Calculated properties

Task: estimate the ωB97M-V/SMD//B3LYP-D4 with no outer waters result for [AuCl(H2O)](aq) (singlet state, linear geometry).
Answer: highest occupied orbital eigenvalue εH -9.771 eV, orbital energy of the possibly diffuse LUMO 0.602 eV, solvation energy ΔE_solv in implicit solvent -81.8 kJ/mol and dipole moment 10.57 D

Task: estimate the r2SCAN+rVV10 result for V_O at the 180° domain wall parallel to (010) in the polar orthorhombic Pca2₁ phase of Hf0.5Zr0.5O2 (with the tetragonal pattern kept and the polar layers in register, cations ordered in planes that alternate along c, at +1% biaxial strain across the polar axis, charge +2, defect at (0.25, 0.75, 0.25) of the non-polar parent's cell, 3-fold O site, one defect per 53 Å² of wall) (remark: not checked against measurements; the periodic cell distorts the wall's potential step; the wall slides freely from some places; the wall is held partway through a step, so it depends on the defects' spacing; uncorrected for its images' field, which can attract the wall).
Answer: domain-wall binding energy of the defect (positive = bound) 0.537 eV

Q: What does r2SCAN molecular dynamics give for the recoil ejection of OH from the surface of α-cristobalite SiO2(101) with 4.9 single silanols per nm² (whole OH group kicked along the outward surface normal, 1 O–Si bond to the surface, group's O atom 0.18 Å below the topmost atom, 1.63 nm² cell, 0 K) (remark: not checked against measurements; the threshold for a recoil of one of its atoms alone could be quite different)?
A: The threshold energy for recoil ejection is 7.14 eV and the ratio of threshold recoil energy to frozen-atom removal energy is 1.16.

Q: What does r2SCAN with spin–orbit coupling + Boltzmann transport with a constant mean free path give for HfIr3B4 (P63/m) (r2SCAN lattice parameters and atomic positions) (remark: the same calculation in r2SCAN missed its lab check; so anisotropic that a polycrystal's value can lie far from the mean)?
A: The nH(295 K) from the magnitude of the mean Hall coefficient is 1.13 ×10²² cm⁻³ and the μH(295 K) per nm of mean free path is 2.60 cm2/V·s.

Task: estimate the harmonic transition-state theory on rev-vdW-DF2 result for the reaction Mo(CH2CHCH2)Cp(CO)2* → Mo(CH2CHCH2)Cp(CO)* + CO* on Mo(110) precovered with 1.7 CH2CHCH2 per nm² (cell cross-section 1.75 nm^2) (remark: this method missed its lab check on clean surfaces' barriers; an adsorbed state may be short-lived; may be too fast, as any rise to the separated fragments isn't counted).
Answer: lg(k_fwd/s⁻¹) at 200 °C 11.4, lg(k_fwd/s⁻¹) at 300 °C 11.6 and lg(k_fwd/s⁻¹) at 400 °C 11.8

Task: estimate the B3LYP-D4/C-PCM result for the first intermediate in NH3-induced Si–O bond rupture in water for a SiF3–OSi(OH)3 cluster representing SiO2 (3 further explicit waters, etchant at 1 mol/L, associative path; at this point: adduct).
Answer: length of the Si–O bond to the leaving group 1.636 Å, Si–N distance to the incoming group 1.925 Å and bond angle between the newly attached and departing groups 89 degrees

Task: estimate the ωB97M-V//r2SCAN+rVV10 result for Ti(OMe)4 adsorbed on fluorinated monoclinic HfO2(-111), with 18.3 F per nm² (adsorbed as the whole molecule, 0.76 per square nanometre) (remark: not checked against measurements; counts from the monomer, though the vapour can be largely dimers; the surface is metastable, as it has a lower form; a bond of the surface opens).
Answer: E_slab+ads − E_slab − E_ads,free -2.46 eV

Task: estimate the HSE06 on r2SCAN geometries result for a Ga atom (bonded to 4 O at 1.82 to 1.85 Å) in low-density amorphous InGaZnO4 (4.75 g/cm³) (quenched structure 2, no defects) (remark: such values missed their lab check; a learned potential made the glass).
Answer: gallium-71 quadrupolar coupling C_Q 11.3 MHz